Simulation summary

formula; system; method; remark; total electron impact ionisation cross-section at 12 eV [Å²]; total electron impact ionisation cross-section at 15 eV [Å²]; total electron impact ionisation cross-section at 20 eV [Å²]; total electron impact ionisation cross-section at 30 eV [Å²]; total electron impact ionisation cross-section at 50 eV [Å²]; total electron impact ionisation cross-section at 70 eV [Å²]
gaseous SnCl3(OSiH3); name: trichloro(siloxo)tin; binary-encounter-Bethe (BEB) theory on Hartree-Fock orbitals with an ωB97M-V threshold; not checked against measurements; 0.0649; 1.32; 5.34; 11.1; 15.7; 16.6
gaseous EtPO3H2; name: ethylphosphonic acid; binary-encounter-Bethe (BEB) theory on Hartree-Fock orbitals with an ωB97M-V threshold; not checked against measurements; 0.0984; 0.646; 2.82; 6.84; 10.7; 12.0
gaseous AlBr3(OMe2); name: tribromo(dimethyl ether)aluminium; binary-encounter-Bethe (BEB) theory on Hartree-Fock orbitals with an ωB97M-V threshold; not checked against measurements; 0.851; 3.84; 8.76; 15.3; 20.2; 20.9
gaseous HfCl4(thf); name: tetrachloro(tetrahydrofuran)hafnium; binary-encounter-Bethe (BEB) theory on Hartree-Fock orbitals with an ωB97M-V threshold; "not checked against measurements; Hartree-Fock's electronic state may differ from DFT's"; 0.301; 2.61; 8.59; 17.1; 24.4; 26.1
gaseous P(CF3); name: (trifluoromethyl)phosphorus; binary-encounter-Bethe (BEB) theory on Hartree-Fock orbitals with an ωB97M-V threshold; not checked against measurements; 0.249; 0.824; 1.80; 3.93; 6.15; 6.96
gaseous NbEtF4; name: ethyltetrafluoroniobium; binary-encounter-Bethe (BEB) theory on Hartree-Fock orbitals with an ωB97M-V threshold; "not checked against measurements; Hartree-Fock's electronic state may differ from DFT's"; 0.121; 0.440; 1.91; 5.74; 9.70; 11.3
gaseous RuF2(CO)2; name: dicarbonyldifluororuthenium; binary-encounter-Bethe (BEB) theory on Hartree-Fock orbitals with an ωB97M-V threshold; "not checked against measurements; Hartree-Fock's electronic state may differ from DFT's; a ground state's spin is unsure"; 0.135; 0.498; 1.84; 5.26; 8.88; 10.3
gaseous Be(OH)2; name: dihydroxoberyllium; binary-encounter-Bethe (BEB) theory on Hartree-Fock orbitals with an ωB97M-V threshold; not checked against measurements; 0.0127; 0.441; 1.45; 3.13; 4.69; 5.21